With r²SCAN, we obtain for BaRuVO₆ [P312, #149] an electron density of states mass of 6.3 m_e, an effective density of conduction states at 300 K of 4e+20 per cm³, a distance to the next conduction band of its spin of 0.03 eV, a hole mass of 4.7 m_e, a hole density of states mass of 13 m_e and an effective density of valence states at 300 K of 1.2e+21 per cm³.

With r²SCAN+rVV10, we obtain for CeP₂S₆ [P4₂/m, #84] an electron density of states mass of 29 m_e, an effective density of conduction states at 300 K of 3.9e+21 per cm³, a distance to the next conduction band of 0.00 eV, a hole mass of 2.9 m_e, a hole density of states mass of 4.5 m_e and an effective density of valence states at 300 K of 2.4e+20 per cm³.

With r²SCAN+rVV10, we obtain for K₂Na₂HgSb₂ [R-3m, #166] an electron density of states mass of 0.38 m_e, an effective density of conduction states at 300 K of 5.8e+18 per cm³, a distance to the next conduction band of 1.11 eV, a hole mass of 2.8 m_e, a hole density of states mass of 4.3 m_e and an effective density of valence states at 300 K of 2.3e+20 per cm³.

With r²SCAN+U, we obtain for BaMn₆O₁₂ [C2/m, #12] an electron density of states mass of 6.1 m_e, an effective density of conduction states at 300 K of 3.8e+20 per cm³, a distance to the next conduction band of its spin of 0.01 eV, a hole mass of 26 m_e, a hole density of states mass of 16 m_e and an effective density of valence states at 300 K of 1.5e+21 per cm³.

With r²SCAN, we obtain for CaNb₃O₆ [Immm, #71] an electron density of states mass of 2.5 m_e, an effective density of conduction states at 300 K of 1e+20 per cm³, a distance to the next conduction band of its spin of 0.04 eV, a hole mass of 1.8 m_e, a hole density of states mass of 4.0 m_e and an effective density of valence states at 300 K of 2e+20 per cm³.

With r²SCAN+rVV10, we obtain for C₁₇H₁₅ClO₂S [P-1, #2] an electron density of states mass of 3.6 m_e, an effective density of conduction states at 300 K of 1.7e+20 per cm³, a distance to the next conduction band of 0.08 eV, a hole mass of 11 m_e, a hole density of states mass of 6.7 m_e and an effective density of valence states at 300 K of 4.3e+20 per cm³.

Calculations on Cs₂AgF₃ [C2/c, #15] with r²SCAN yield an electron density of states mass of 0.66 m_e, an effective density of conduction states at 300 K of 1.3e+19 per cm³, a distance to the next conduction band of 1.77 eV, a hole mass of 21 m_e, a hole density of states mass of 17 m_e and an effective density of valence states at 300 K of 1.8e+21 per cm³.

Calculations on Cs3Ge2Cl9 [P3m1] with r²SCAN+rVV10 yield an electron density of states mass of 1.3 m_e, an effective density of conduction states at 300 K of 3.7e+19 per cm³, a distance to the next conduction band of 2.56 eV, a hole mass of 2.2 m_e, a hole density of states mass of 4.4 m_e and an effective density of valence states at 300 K of 2.3e+20 per cm³.

Calculations on KHgIBr₂ [P2₁/m, #11] with r²SCAN+rVV10 yield an electron density of states mass of 0.50 m_e, an effective density of conduction states at 300 K of 8.8e+18 per cm³, a distance to the next conduction band of 0.32 eV, a hole mass of 1.4 m_e, a hole density of states mass of 2.9 m_e and an effective density of valence states at 300 K of 1.2e+20 per cm³.

With r²SCAN+rVV10, we obtain for Cd2SnAs4 [Pnma] an electron density of states mass of 0.32 m_e, an effective density of conduction states at 300 K of 4.5e+18 per cm³, a distance to the next conduction band of 0.31 eV, a hole mass of 0.38 m_e, a hole density of states mass of 1.1 m_e and an effective density of valence states at 300 K of 3.1e+19 per cm³.

With r²SCAN, we obtain for Tm₂MoO₆ [C2/c, #15] an electron density of states mass of 8.5 m_e, an effective density of conduction states at 300 K of 6.3e+20 per cm³, a distance to the next conduction band of 0.00 eV, a hole mass of 2.2 m_e, a hole density of states mass of 5.8 m_e and an effective density of valence states at 300 K of 3.5e+20 per cm³.

Calculations on C₁₆H₁₀Cl₄O₆Zn [P-1, #2] with r²SCAN+rVV10 yield an electron density of states mass of 4.6 m_e, an effective density of conduction states at 300 K of 2.5e+20 per cm³, a distance to the next conduction band of 0.06 eV, a hole mass of 12 m_e, a hole density of states mass of 6.9 m_e and an effective density of valence states at 300 K of 4.5e+20 per cm³.

With r²SCAN+rVV10, we obtain for C₁₀H₇N₃S₂ [P2₁/m, #11] an electron density of states mass of 3.2 m_e, an effective density of conduction states at 300 K of 1.4e+20 per cm³, a distance to the next conduction band of 0.01 eV, a hole mass of 9.7 m_e, a hole density of states mass of 7.5 m_e and an effective density of valence states at 300 K of 5.1e+20 per cm³.

Calculations on Na₅Pr₄Si₄O₁₆F [I-4, #82] with r²SCAN yield an electron density of states mass of 0.53 m_e, an effective density of conduction states at 300 K of 9.6e+18 per cm³, a distance to the next conduction band of 1.05 eV, a hole mass of 14 m_e, a hole density of states mass of 14 m_e and an effective density of valence states at 300 K of 1.4e+21 per cm³.

With r²SCAN, we obtain for CsTlRhF₆ [P312, #149] an electron density of states mass of 13 m_e, an effective density of conduction states at 300 K of 1.1e+21 per cm³, a distance to the next conduction band of its spin of 2.39 eV, a hole mass of 28 m_e, a hole density of states mass of 23 m_e and an effective density of valence states at 300 K of 2.8e+21 per cm³.

With r²SCAN+U, we obtain for Mg₂Ni₃O₈ [C2/m, #12] an electron density of states mass of 4.9 m_e, an effective density of conduction states at 300 K of 2.7e+20 per cm³, a distance to the next conduction band of 0.16 eV, a hole mass of 8.5 m_e, a hole density of states mass of 10 m_e and an effective density of valence states at 300 K of 8e+20 per cm³.